Calculated properties

Calculations on double perovskite MoZnBa₂O₆ with r2SCAN meta-GGA yield a ⟨γ⟩_Wulff of 0.93 J m⁻², a Wulff area fraction of the main facet family of 54 %, a flatness of the Wulff construction of 1, an elongation of the equilibrium crystal habit of 1, a sphericity (Wulff construction) of 0.96 and a formation energy at a particle size of 5 nm of -2.495 eV per atom.